Computed values

| Formula | Space group | Case | Theory | Remark | Result |
|---|---|---|---|---|---|
| ScAuSi | P-6m2 | r2SCAN structure | LAK + Boltzmann transport with a constant mean free path | the same calculation in r2SCAN missed its lab check; a component's sign depends on the scattering that is assumed | ordinary RH at 295 K (H ∥ a, low-field limit, negative if electron-like) -30.7 ×10⁻¹⁰ m³/C; normal Hall coefficient at 295 K in a weak magnetic field parallel to c (negative for n-type conduction) 63.5 ×10⁻¹⁰ m³/C; orientationally averaged weak-field ordinary Hall coefficient at 295 K 0.732 ×10⁻¹⁰ m³/C |
| La2Ni5B4 | C2/m | r2SCAN structure, axes b < c < a | LAK + Boltzmann transport with a constant mean free path | the same calculation in r2SCAN missed its lab check; so anisotropic that a polycrystal's value can lie far from the mean | orientationally averaged weak-field ordinary Hall coefficient at 295 K -0.006 ×10⁻¹⁰ m³/C |
| PtPb2 | I4/mcm | crystal structure from r2SCAN | r2SCAN + Boltzmann transport with a constant mean free path | this method missed its lab check; the mean Hall coefficient's sign depends on the scattering that is assumed; the bands' parts of the mean Hall coefficient nearly cancel, so unequal scattering could change even its sign | ordinary RH at 295 K (H ∥ a, low-field limit, negative if electron-like) 0.507 ×10⁻¹⁰ m³/C; normal Hall coefficient at 295 K in a weak magnetic field parallel to c (negative for n-type conduction) -0.409 ×10⁻¹⁰ m³/C; orientationally averaged weak-field ordinary Hall coefficient at 295 K 0.202 ×10⁻¹⁰ m³/C |
| YMgIn | P-62m | crystal structure from r2SCAN | PBEsol + Boltzmann transport with a constant mean free path | the same calculation in r2SCAN missed its lab check; the mean Hall coefficient's sign depends on the scattering that is assumed; so anisotropic that a polycrystal's value can lie far from the mean | ordinary RH at 295 K (H ∥ a, low-field limit, negative if electron-like) -42.5 ×10⁻¹⁰ m³/C; normal Hall coefficient at 295 K in a weak magnetic field parallel to c (negative for n-type conduction) 17.0 ×10⁻¹⁰ m³/C; orientationally averaged weak-field ordinary Hall coefficient at 295 K -22.7 ×10⁻¹⁰ m³/C |
| hexagonal close-packed Re | - | crystal structure from r2SCAN | PBEsol + Boltzmann transport with a constant relaxation time | the same calculation in r2SCAN missed its lab check on Hall coefficients for a constant mean free path; the lattice has imaginary phonons at 295 K in one or more functionals | ordinary RH at 295 K (H ∥ a, low-field limit, negative if electron-like) 1.06 ×10⁻¹⁰ m³/C; normal Hall coefficient at 295 K in a weak magnetic field parallel to c (negative for n-type conduction) 2.04 ×10⁻¹⁰ m³/C; orientationally averaged weak-field ordinary Hall coefficient at 295 K 1.38 ×10⁻¹⁰ m³/C |
| Ca3Pb | Pm-3m | r2SCAN structure | LAK + Boltzmann transport with a constant relaxation time | the same calculation in r2SCAN missed its lab check on Hall coefficients for a constant mean free path; its Fermi surface is small, so slight doping could change this greatly; it has a gap, or nearly one, in some functional, so may be no metal; the lattice has imaginary phonons at 295 K in one or more functionals | weak-field ordinary Hall coefficient at 295 K -281 ×10⁻¹⁰ m³/C |
| Sc2Ir | Fd-3m | crystal structure from r2SCAN | r2SCAN + SOC + Boltzmann transport with a constant mean free path | the same calculation in r2SCAN missed its lab check | weak-field ordinary Hall coefficient at 295 K -4.84 ×10⁻¹⁰ m³/C |
| α-ThSi2-type CaSi2 | - | crystal structure from r2SCAN | LAK + Boltzmann transport with a constant relaxation time | the same calculation in r2SCAN missed its lab check on Hall coefficients for a constant mean free path | ordinary RH at 295 K (H ∥ a, low-field limit, negative if electron-like) 2.73 ×10⁻¹⁰ m³/C; normal Hall coefficient at 295 K in a weak magnetic field parallel to c (negative for n-type conduction) 1.90 ×10⁻¹⁰ m³/C; orientationally averaged weak-field ordinary Hall coefficient at 295 K 2.45 ×10⁻¹⁰ m³/C |
| CaGa | Cmcm | after r2SCAN structural relaxation, unit cell with a < c < b | r2SCAN + SOC + Boltzmann transport with a constant relaxation time | the same calculation in r2SCAN missed its lab check on Hall coefficients for a constant mean free path; the lattice has imaginary phonons at 295 K in one or more functionals; so anisotropic that a polycrystal's value can lie far from the mean | ordinary RH at 295 K (H ∥ a, low-field limit, negative if electron-like) 7.65 ×10⁻¹⁰ m³/C; ordinary low-field Hall coefficient RH for B ∥ b at 295 K (negative for electrons) -1.73 ×10⁻¹⁰ m³/C; normal Hall coefficient at 295 K in a weak magnetic field parallel to c (negative for n-type conduction) -0.033 ×10⁻¹⁰ m³/C; orientationally averaged weak-field ordinary Hall coefficient at 295 K 1.96 ×10⁻¹⁰ m³/C |
| Ca2Cu6P5 | I4/mmm | crystal structure from r2SCAN | r2SCAN + Boltzmann transport with a constant relaxation time | this method missed its lab check on Hall coefficients for a constant mean free path | ordinary RH at 295 K (H ∥ a, low-field limit, negative if electron-like) 5.67 ×10⁻¹⁰ m³/C; normal Hall coefficient at 295 K in a weak magnetic field parallel to c (negative for n-type conduction) 1.37 ×10⁻¹⁰ m³/C; orientationally averaged weak-field ordinary Hall coefficient at 295 K 4.23 ×10⁻¹⁰ m³/C |
| Fe2P-type Pt2Ge | P-62m | crystal structure from r2SCAN | HSE06 + Boltzmann transport with a constant mean free path | the same calculation in r2SCAN missed its lab check; the mean Hall coefficient's sign depends on the scattering that is assumed | ordinary RH at 295 K (H ∥ a, low-field limit, negative if electron-like) 5.62 ×10⁻¹⁰ m³/C; normal Hall coefficient at 295 K in a weak magnetic field parallel to c (negative for n-type conduction) -4.61 ×10⁻¹⁰ m³/C; orientationally averaged weak-field ordinary Hall coefficient at 295 K 2.21 ×10⁻¹⁰ m³/C |
| Sn4P3 | R-3m | crystal structure from r2SCAN | r2SCAN + Boltzmann transport with a constant mean free path | this method missed its lab check; the mean Hall coefficient's sign depends on the scattering that is assumed | ordinary RH at 295 K (H ∥ a, low-field limit, negative if electron-like) 1.98 ×10⁻¹⁰ m³/C; normal Hall coefficient at 295 K in a weak magnetic field parallel to c (negative for n-type conduction) 3.53 ×10⁻¹⁰ m³/C; orientationally averaged weak-field ordinary Hall coefficient at 295 K 2.49 ×10⁻¹⁰ m³/C |
| YGaI | P-3m1 | r2SCAN structure | r2SCAN + Boltzmann transport with a constant relaxation time | this method missed its lab check on Hall coefficients for a constant mean free path; without dispersion, so weakly bound layers or chains may lie too far apart; so anisotropic that a polycrystal's value can lie far from the mean | ordinary RH at 295 K (H ∥ a, low-field limit, negative if electron-like) 47.5 ×10⁻¹⁰ m³/C; normal Hall coefficient at 295 K in a weak magnetic field parallel to c (negative for n-type conduction) -56.5 ×10⁻¹⁰ m³/C; orientationally averaged weak-field ordinary Hall coefficient at 295 K 12.8 ×10⁻¹⁰ m³/C |
| Hf9Ni11 | I4/m | r2SCAN structure | LAK + Boltzmann transport with a constant relaxation time | the same calculation in r2SCAN missed its lab check on Hall coefficients for a constant mean free path | ordinary RH at 295 K (H ∥ a, low-field limit, negative if electron-like) 0.083 ×10⁻¹⁰ m³/C; normal Hall coefficient at 295 K in a weak magnetic field parallel to c (negative for n-type conduction) 9.72 ×10⁻¹⁰ m³/C; orientationally averaged weak-field ordinary Hall coefficient at 295 K 3.29 ×10⁻¹⁰ m³/C |
| LaNiZn | P-62m | crystal structure from r2SCAN | r2SCAN + SOC + Boltzmann transport with a constant mean free path | the same calculation in r2SCAN missed its lab check | ordinary RH at 295 K (H ∥ a, low-field limit, negative if electron-like) -1.60 ×10⁻¹⁰ m³/C; normal Hall coefficient at 295 K in a weak magnetic field parallel to c (negative for n-type conduction) 2.78 ×10⁻¹⁰ m³/C; orientationally averaged weak-field ordinary Hall coefficient at 295 K -0.144 ×10⁻¹⁰ m³/C |
| Zr3Pd4 | R-3 | crystal structure from r2SCAN | HSE06 + Boltzmann transport with a constant relaxation time | the same calculation in r2SCAN missed its lab check on Hall coefficients for a constant mean free path; a component's sign depends on the scattering that is assumed | ordinary RH at 295 K (H ∥ a, low-field limit, negative if electron-like) 2.42 ×10⁻¹⁰ m³/C; normal Hall coefficient at 295 K in a weak magnetic field parallel to c (negative for n-type conduction) -2.53 ×10⁻¹⁰ m³/C; orientationally averaged weak-field ordinary Hall coefficient at 295 K 0.766 ×10⁻¹⁰ m³/C |